Formula & Space group & Case & Theory & Remark & Result & expt. \\
\hline
triclinic C$_{4}$H$_{8}$N$_{2}$O$_{2}$Se & No. 2 & at 1.5 GPa & r2SCAN+D3(BJ)-ATM & - & hole effective mass (harmonic mean over directions) 2.954 mₑ & - \\
TiSn$_{3}$Se$_{8}$ & - & free-standing 2D crystal, -0.75% uniaxial strain in its plane, at right angles to a shortest lattice vector & GGA-PBEsol & - & density of states N(E) averaged over approximately E$_{F}$ ± 0.2 eV 0.176 states/eV per atom; strain energy 0.342 meV/atom; uniaxial membrane stress (negative in compression) -0.405 N/m & - \\
rhombohedral W$_{2}$PtAl$_{3}$ & No. 166 & - & MACE-MPA-0 (machine-learned potential) & without LO-TO splitting & highest optical phonon frequency at Γ 396 1/cm & - \\
triclinic C$_{4}$H$_{4}$GaI$_{3}$N$_{2}$ & No. 2 & - & r2SCAN+rVV10 & - & conduction-band effective mass 4.86 mₑ & - \\
hexagonal Sr$_{2}$PdGa$_{3}$ & No. 187 & - & GGA-PBEsol & - & calculated VBM–CBM gap 0.00 eV & - \\
orthorhombic TiCo$_{3}$Al$_{5}$ & No. 44 & - & GGA-PBEsol & - & volume 14.8 Å^3/atom & - \\
TiNiSi2 & P4/mmm & - & GGA-PBEsol & - & calculated VBM–CBM gap 0.00 eV & - \\
orthorhombic ordered SrMgSi$_{0.5}$Ge$_{0.5}$ & No. 26 & - & GGA-PBEsol & - & calculated VBM–CBM gap 0.00 eV & - \\
monoclinic KLiZn$_{3}$O$_{4}$ & No. 8 & - & evGW@r2SCAN & - & calculated direct band gap 4.462 eV & - \\
tetragonal Sc$_{4}$PtAg$_{3}$ & No. 123 & - & PET-OMAD-S (machine-learned potential) & - & incompressibility 95 GPa & - \\
rhombohedral BaNiS$_{2}$O$_{8}$ & No. 148 & - & MS0 & - & net magnetization 0.17 μB/atom & - \\
tetragonal Y$_{3}$MnO & No. 127 & - & HSE & - & net magnetization 0.77 μB/atom & - \\
rhombohedral Zr$_{5}$Cd$_{2}$C$_{3}$ & No. 166 & - & r²SCAN & - & elastic stiffness c33 203.5 GPa; elastic stiffness c44 34.14 GPa; Hill-averaged Poisson ratio 0.284; polycrystalline P-wave velocity 5.466 km/s; transverse elastic wave velocity in the polycrystal 3.002 km/s; Debye temperature Θ$_{D}$ from the average sound velocity 384.8 K & - \\
layered perovskite Sr$_{2}$Nb$_{2}$O$_{7}$ & No. 36 & -2.4% uniaxial strain along [001], other dimensions held & r²SCAN & - & hole effective mass (harmonic mean over directions) 2.465 mₑ; strain energy 5.804 meV/atom; uniaxial stress (+ tensile, − compressive) -5.336 GPa & - \\
21R-SiC & No. 160 & +6.75% shear strain between [1-100] and [11-20] & r²SCAN & - & hole effective mass (harmonic mean over directions) 0.603 mₑ; strain energy 30.44 meV/atom; shearing stress 13.97 GPa & unstrained SiC (6H, P63mc): hole mass 1 m_e \\
rhombohedral SrLa$_{2}$PbO$_{6}$ & No. 148 & - & LAK & - & hole effective mass (harmonic mean over directions) 1.200 mₑ & - \\
monoclinic TeAsI & No. 11 & - & revPBE0 & - & calculated VBM–CBM gap 1.86 eV & - \\
LaOs2Hg2C & P4/mmm & - & PET-OMAD-S (machine-learned potential) & - & Voigt–Reuss–Hill shear modulus 79.82 GPa; Hill-averaged Young's modulus 207.6 GPa; elastic stiffness c11 343.1 GPa; elastic stiffness c12 122.8 GPa; elastic stiffness c13 106.2 GPa; elastic stiffness c33 233.7 GPa & - \\
Cu2GeS2Te2Zn & C2, No. 5 & ε_biax = +1.2% in the (001) plane & HSE & - & calculated VBM–CBM gap 1.09 eV & - \\
orthorhombic RuPdNi$_{2}$B$_{2}$ & No. 42 & -2.4% biaxial strain in the (010) plane & r²SCAN & - & strain energy 16.13 meV/atom; ⟨σ$_{∥}$⟩ (tension positive) -11.16 GPa & - \\
Cs2RbNbOF5 & I4mm & - & revTPSS & doubtful: a missing or small moment may come from starting with too little spin, or none & density of states N(E) averaged over approximately E$_{F}$ ± 0.2 eV 0.551 states/eV per atom & - \\
Ba5LiZn4 & P4/mmm & - & r²SCAN & - & calculated density 4.439 g cm⁻³; average nearest-neighbor distance 3.545 angstrom; a-axis length 4.094 angstrom; lattice parameter c 21.32 angstrom; mean bond length between the Li site and its 8 nearest neighbours 3.871 angstrom & - \\
tetragonal WCo$_{4}$Al$_{5}$ & No. 123 & - & r2SCAN+rVV10 & - & E$_{form}$ -0.41 eV/atom & - \\
tetragonal B$_{7}$NAs$_{6}$ & No. 119 & on the lattice of B7NP6 & DFT-LDA & doubtful: the gap is so narrow that the bands may be crossed or inverted & calculated direct band gap 0.100 eV & - \\
tetragonal AgAlSiS$_{4}$ & No. 82 & - & r²SCAN & - & E$_{form}$ -0.85 eV/atom & - \\
rhombohedral SrSnHf$_{2}$O$_{6}$ & No. 146 & - & GGA-PBEsol & without LO-TO splitting & highest optical phonon frequency at Γ 664 1/cm & - \\
AgCrTe2 & R-3m & - & HSE & doubtful & calculated VBM–CBM gap 0.22 eV & - \\
tetragonal CoRu$_{2}$Ag & No. 123 & - & PET-OMat-S (machine-learned potential) & - & Voigt–Reuss–Hill shear modulus 68.49 GPa; Hill-averaged Young's modulus 182.4 GPa; elastic stiffness c11 297.4 GPa; elastic stiffness c12 125.4 GPa; elastic stiffness c13 144.9 GPa; elastic stiffness c33 214.0 GPa & - \\
tetragonal CaFe$_{2}$Si$_{2}$ & No. 139 & -3% uniaxial strain along [001], other dimensions held & GGA-PBEsol & - & average nearest-neighbor distance 2.399 angstrom; d$_{min}$(Fe–first shell) 2.242 angstrom; first-shell Fe bond distance (max.) 2.242 angstrom & - \\
cubic LaFe$_{3}$O$_{4}$ & No. 223 & on the lattice of LaAg3O4 & HSEsol & - & net magnetization 1.41 μB/atom & - \\
rhombohedral CoAg & No. 166 & at 6 GPa & GGA-PBEsol & - & calculated VBM–CBM gap 0.00 eV & - \\
monoclinic ordered Ba$_{0.5}$Sr$_{0.5}$SnSe$_{2}$ & No. 10 & - & HSE & - & calculated VBM–CBM gap 1.61 eV & - \\